RPBE on rescaled rev-vdW-DF2 geometries run on outward C diffusion at Al₃Ta(110) (Al-terminated), C areal density 1.4 nm⁻², from the energetically preferred site 2.15–5 Å below the surface to that in the top 2.15 Å (remark: not checked against measurements; a whole plane shifted sideways, so it may depend on the slab's size; a lower route may have been missed) finished: effective barrier for the overall process, ZPE not included = 2.18 eV
HSE06-D3(BJ)//r2SCAN+rVV10 run on (2×1) Ge(100) with F on every dimer atom, one each, etch step (*Ge)GeF3 + Br(g) → *Ge• + GeBrF3(g) (Br• breaking the last Ge-Ge back bond; once the site has reacted with 2 F2), cell area 1.28 nm² (remark: this method missed its lab check on barriers; a barrierless path may exist; any barrier to the etchant's arrival is left out; other bonds change too; semilocal DFT tends to lower or remove radicals' barriers; the saddle covers only a later part of the step) finished: overall activation energy with desorption included, taken as the largest climb from any state to a later one = 0.65 eV
r2SCAN+rVV10 on rescaled rev-vdW-DF2 geometries run on diffusion of N toward the bulk at the Al/Ni-terminated NiAl(110) surface, θ_N = 10.0 nm⁻² (7 atoms/cell), least-bound adatom, IS: lowest on-surface minimum, FS: lowest subsurface minimum at depth ≤ 2.15 Å, rest of the adlayer still adsorbed (remark: not checked against measurements; the layer reconstructs the surface, and other reconstructions may be lower; metastable, as a structure with a displaced host atom lies over 1 eV lower) finished: effective barrier for the overall process, ZPE not included = 1.78 eV
rev-vdW-DF2 run on outward diffusion of C at the Si/Ti-terminated TiSi(210) surface, axes b < c < a, 1.0 C atoms/nm², from its most stable site 2.15 to 4.3 Å deep to that up to 2.15 Å deep (remark: not checked against measurements) finished: effective barrier for the overall process, ZPE not included = 1.44 eV, barrier zero-point correction ΔZPE = -0.02 eV, pre-exponential factor at 300 °C = 7.4e+12 s⁻¹
ωB97M-V//r2SCAN+rVV10 run on adsorbate-free GaP(110), etch step *Ga + *PH2 + HCl(g) → *Ga-Cl + PH3(g) (HCl turning PH2 into PH3; once the site has reacted with 2 HCl), cell area 1.25 nm² (remark: not checked against measurements; a better way to the gas may need less; a lower path may exist; the saddle may be that of another motion) finished: overall activation energy with desorption included, taken as the largest climb from any state to a later one = 1.01 eV
RPBE on rescaled rev-vdW-DF2 geometries run on inward diffusion of H at the Si/Ti-terminated Ti5Si3(0001) surface, 2.1 H atoms/nm², from its most stable site up to 2.15 Å deep to that 2.15 to 4.3 Å deep (remark: not checked against measurements) finished: effective barrier for the overall process, ZPE not included = 0.33 eV
rev-vdW-DF2//r2SCAN+rVV10 run on m-WO₃(001), clean surface, etch step *W + *OH + HCl(g) → *W-Cl + H2O(g) (HCl turning OH into H2O; once the site has reacted with 1 HCl), cell area 1.08 nm² (remark: not checked against measurements; a better way to the gas may need less; no saddle was found; the barrier from the intact adsorbed state is unknown) finished: overall activation energy with desorption included, taken as the largest climb from any state to a later one = 2.11 eV
r2SCAN+rVV10 run on α-cristobalite SiO2(101) with 4.9 single silanols per nm², reaction O-H* + Mg(EtCp)2 → O-Mg(EtCp)* + EtCpH (first ligand exchange), 1.63 nm² cell (remark: this method missed its lab check on barriers; the path ends above the lowest product, and the step's own rise may be far lower) finished: effective barrier with desorption included (largest climb from any state to a later one along the reaction path) = 1.19 eV
RPBE//r2SCAN+rVV10 run on hydroxylated monoclinic HfO₂(1̄11) with 2.3 terminal and 2.3 bridging OH/nm², reaction O-H* + Si(OEt)4 → O-Si(OEt)3* + EtOH (first ligand exchange), surface supercell of 1.31 nm² (remark: r2SCAN+rVV10 missed its lab check on barriers; the path ends above the lowest product, and the step's own rise may be far lower) finished: overall reaction barrier, maximum energy rise from any state to a subsequent state, including product desorption = 1.23 eV
r2SCAN+rVV10 on rescaled rev-vdW-DF2 geometries run on outward diffusion of F at the Si-terminated tetragonal WSi2(112) surface, the most weakly bound atom of an adsorbed layer of 4.8 F atoms/nm² (4 per cell), with the others left on the surface, from its most stable site 2.15 to 4.3 Å deep to that up to 2.15 Å deep (remark: not checked against measurements; metastable, as a structure with a displaced host atom lies lower) finished: effective barrier for the overall process, ZPE not included = 1.00 eV
RPBE on rescaled rev-vdW-DF2 geometries run on outward diffusion of H at the Ti(0001) surface, 1.9 H atoms/nm², from its most stable site up to 2.15 Å deep to that on the surface (remark: the same calculation in rev-vdW-DF2 missed its lab check; magnetic, but relaxed without spin) finished: effective barrier for the overall process, ZPE not included = 0.36 eV
rev-vdW-DF2//r2SCAN+rVV10 run on hydroxylated monoclinic ZrO₂(1̄11) with 4.5 bridging OH/nm², reaction (O)2Zr(NMe2)2* + H2O → (O)2Zr(NMe2)(OH)* + HNMe2 (co-reactant's ligand exchange; following O-H* + Zr(NMe2)4 → O-Zr(NMe2)3* + HNMe2 and then O-H* + O-Zr(NMe2)3* → (O)2Zr(NMe2)2* + HNMe2; the grafted Zr is bonded to four O of the surface), surface supercell of 1.33 nm² (remark: r2SCAN+rVV10 missed its lab check on barriers; a higher saddle may lie on the way; the path ends above the lowest product, and the step's own rise may be far lower; the saddle covers only a later part of the step) finished: overall reaction barrier, maximum energy rise from any state to a subsequent state, including product desorption = 1.43 eV
r2SCAN+rVV10 run on unpassivated surface of amorphous Al₂O₃, etch step *OH + *OH → *O + H2O(g) (H2O forming from OH and a neighbouring OH; once the site has reacted with 2 HF), at a site with one O that starts bonded to H at 0.97, Al at 1.86 and Al at 1.87 Å, whose 0.97 Å bond breaks, 1.11 nm² cell (remark: not checked against measurements; a higher saddle may lie on the way; includes a rearrangement after desorption; one patch of a glass that a learned potential made; the initial surface may have a lower form) finished: effective barrier (largest energy rise from an earlier to a later state along the pathway, including desorption) = 1.77 eV
rev-vdW-DF2//r2SCAN+rVV10 run on Ni(111) with 1.2 Cl/nm² on the terrace, etch step *Ni + *Cl → NiCl(g) (the Ni is an adatom, and takes Cl from the terrace), cell area 0.83 nm² (remark: not checked against measurements; a higher saddle may lie on the way; its electronic state is in doubt; the open-shell product is less sure) finished: overall activation energy with desorption included, taken as the largest climb from any state to a later one = 3.35 eV
r2SCAN+rVV10 on rescaled rev-vdW-DF2 geometries run on penetration of atomic fluorine into the silicon-terminated (110) surface of Mo₃Si, θ_F = 10.3 nm⁻² (7 atoms/cell), least-bound adatom, IS: lowest on-surface minimum, FS: lowest subsurface minimum at depth ≤ 2.15 Å, rest of the adlayer still adsorbed (remark: not checked against measurements; metastable, as a structure with another adatom moved lies lower; the saddle leads to a state with another adatom moved) finished: effective barrier for the overall process, ZPE not included = 5.23 eV
HSE06-D3(BJ)//r2SCAN+rVV10 run on GaF₃(011̄2), fivefold site, ligand transfer F* + HI → I* + HF, which hands I to a top Ga atom (originally bonded to 5 F), cell area 2.01 nm² (remark: r2SCAN+rVV10 missed its lab check on barriers; a barrierless path may exist; a lower path may exist; the product has a lower form; the saddle may be that of another motion) finished: overall activation energy with desorption included, taken as the largest climb from any state to a later one = 1.33 eV
BEEF-vdW on rescaled rev-vdW-DF2 geometries run on hydrogen diffusion from below toward the Mo(111) surface, weakest-bound of 5 H adatoms per supercell (9.7 atoms/nm²), from its preferred site 2.15 to 4.3 Å below the surface to its preferred subsurface site in the top 2.15 Å, others still adsorbed (remark: not checked against measurements) finished: effective barrier for the overall process, ZPE not included = 0.17 eV
rev-vdW-DF2//r2SCAN+rVV10 run on Cl-covered RuAl(110) (4.0 Cl/nm² on the terrace), etch step *RuCl + *Cl → RuCl2(g) (the Ru is an adatom, and takes Cl from the terrace), cell area 1.00 nm² (remark: not checked against measurements; its electronic state is in doubt; r2SCAN+rVV10's magnetism here may be an artefact; the open-shell product is less sure) finished: overall activation energy with desorption included, taken as the largest climb from any state to a later one = 5.09 eV
ωB97M-V//r2SCAN+rVV10 run on (001)-oriented tetragonal SrTiO₃ with a clean TiO₂-terminated surface, etch step *OH + *OH → *O + H2O(g) (H2O forming from OH and a neighbouring OH; once the site has reacted with 2 HCl), cell area 1.21 nm² (remark: not checked against measurements; a better way to the gas may need less; the initial surface may have a lower form) finished: overall activation energy with desorption included, taken as the largest climb from any state to a later one = 2.13 eV
rev-vdW-DF2//r2SCAN+rVV10 run on anatase TiO₂(001) ALD starting surface with 4.7 terminal hydroxyls (OH) per nm², reaction O-H* + O-Ti(OiPr)3* → (O)2Ti(OiPr)2* + iPrOH (later ligand exchange; following O-H* + Ti(OiPr)4 → O-Ti(OiPr)3* + iPrOH; the grafted Ti is bonded to one O and one OH of the surface), surface supercell of 1.28 nm² (remark: r2SCAN+rVV10 missed its lab check on barriers; the path ends above the lowest product, and the step's own rise may be far lower) finished: overall reaction barrier, maximum energy rise from any state to a subsequent state, including product desorption = 1.32 eV
RPBE on rescaled rev-vdW-DF2 geometries run on oxygen diffusion from below toward the Ru(101̄0) surface, weakest-bound of 10 O adatoms per supercell (14.4 atoms/nm²), from its preferred site 2.15 to 4.3 Å below the surface to its preferred subsurface site in the top 2.15 Å, others still adsorbed (remark: not checked against measurements) finished: effective barrier for the overall process, ZPE not included = 1.27 eV
r2SCAN+rVV10 on rescaled rev-vdW-DF2 geometries run on penetration of atomic phosphorus into the silicon-terminated (111) surface of CoSi₂, θ_P = 2.0 atoms/nm², lowest surface minimum → lowest subsurface minimum ≤ 2.58 Å deep (remark: not checked against measurements; the thin clean slab is slightly more stable with its upper planes slid; the saddle leads to a state with a displaced host atom) finished: effective barrier for the overall process, ZPE not included = 3.56 eV
RPBE//r2SCAN+rVV10 run on surface-fluorinated wurtzite ZnO(101̄0), θ(F) = 11.9 nm⁻², ligand transfer F* + Al(C2H5)3 → C2H5* + AlF(C2H5)2, which hands C2H5 to a top Zn atom (originally bonded to 4 F and 1 O), cell area 1.34 nm² (remark: r2SCAN+rVV10 missed its lab check on barriers; a higher saddle may lie on the way; a lower path may exist; a more strongly bound state lies off this path; its electronic state is in doubt; the surface is metastable, as it has a lower form) finished: overall activation energy with desorption included, taken as the largest climb from any state to a later one = 0.38 eV
BEEF-vdW on rescaled rev-vdW-DF2 geometries run on outward N diffusion at Al-terminated θ-CuAl₂(001), weakest-bound of 7 N adatoms per supercell (9.6 atoms/nm²), from its preferred site 2.15 to 5 Å below the surface to its preferred subsurface site in the top 2.15 Å, others still adsorbed (remark: not checked against measurements; the layer reconstructs the surface, and other reconstructions may be lower; a whole plane shifted sideways, so it may depend on the slab's size; metastable, as a structure with another adatom moved lies lower; a lower minimum on the inner side makes the barrier from there higher; the saddle leads to a state with another adatom moved) finished: effective barrier for the overall process, ZPE not included = 1.06 eV
ωB97M-V//r2SCAN+rVV10 run on alpha-AlF₃ (011̄2), 6-fold coordinated site, ligand transfer F* + AlCl(CH3)2 → CH3* + AlFCl(CH3), which hands CH3 to a top Al atom (originally bonded to 6 F; already with 1 CH3 in place of as many F), cell area 1.92 nm² (remark: r2SCAN+rVV10 missed its lab check on barriers; a lower path may exist; the product has a lower form) finished: overall activation energy with desorption included, taken as the largest climb from any state to a later one = 4.26 eV
rev-vdW-DF2//r2SCAN+rVV10 run on ZnF₂ (110) surface, ligand transfer F* + SiCl3(CH3) → Cl* + SiFCl2(CH3), which hands Cl to a top Zn atom (originally bonded to 5 F), cell area 1.65 nm² (remark: r2SCAN+rVV10 missed its lab check on barriers; a more strongly bound state lies off this path) finished: overall activation energy with desorption included, taken as the largest climb from any state to a later one = 0.73 eV
r2SCAN+rVV10 on rescaled rev-vdW-DF2 geometries run on inward diffusion of F at the stepped Ir(211) surface, the most weakly bound atom of an adsorbed layer of 9.6 F atoms/nm² (7 per cell), with the others left on the surface, from its most stable site up to 2.15 Å deep to that 2.15 to 4.3 Å deep (remark: not checked against measurements; metastable, as a structure with a displaced host atom lies over 1 eV lower; a lower minimum on the outer side makes the barrier from there higher; the saddle leads to a state with a displaced host atom) finished: effective barrier for the overall process, ZPE not included = 1.05 eV
rev-vdW-DF2 run on outward N diffusion at IrSi(011) (Si-terminated), in the b < a < c setting, the least strongly adsorbed atom of 5.1 N atoms/nm² (4 atoms/cell), the others still on the surface, from the most stable site 2.15 to 4.3 Å below the surface to the most stable site in the top 2.15 Å (remark: not checked against measurements; the layer reconstructs the surface, and other reconstructions may be lower; a whole plane shifted sideways, so it may depend on the slab's size) finished: effective barrier for the overall process, ZPE not included = 1.81 eV, barrier zero-point correction ΔZPE = -0.05 eV, pre-exponential factor at 300 °C = 1e+13 s⁻¹
HSE06-D3(BJ)//r2SCAN+rVV10 run on YF₃ (010) surface, ligand transfer F* + Sn(acac)2 → acac* + SnF(acac), which hands acac to a top Y atom (originally bonded to 8 F), cell area 1.66 nm² (remark: r2SCAN+rVV10 missed its lab check on barriers; a lower path may exist; a more strongly bound state lies off this path) finished: overall activation energy with desorption included, taken as the largest climb from any state to a later one = 1.30 eV
RPBE on rescaled rev-vdW-DF2 geometries run on inward diffusion of S on Si/Ti-terminated TiSi₂ (C54) (131), axes a < b < c, 1.4 S atoms/nm², from its most stable site on the surface to that 2.15 to 4.3 Å deep (remark: not checked against measurements; the saddle leads to a state with a displaced host atom) finished: effective barrier for the overall process, ZPE not included = 5.23 eV
r2SCAN+rVV10 on rescaled rev-vdW-DF2 geometries run on diffusion of Cl toward the bulk at the Al/Rh-terminated RhAl(110) surface, 1.3 Cl/nm², surface → subsurface (2.15–4.3 Å), most stable sites (remark: not checked against measurements; the saddle leads to a state with a displaced host atom) finished: effective barrier for the overall process, ZPE not included = 9.00 eV
r2SCAN+rVV10 on rescaled rev-vdW-DF2 geometries run on H diffusing outward at the Al-terminated γ-phase TiAl(110) surface, indices of the four-atom cell, the most weakly bound atom of an adsorbed layer of 10.2 H atoms/nm² (7 per cell), with the others left on the surface, from its most stable site up to 2.15 Å deep to that on the surface (remark: not checked against measurements; the slab may have a lower magnetic state) finished: effective barrier for the overall process, ZPE not included = 0.80 eV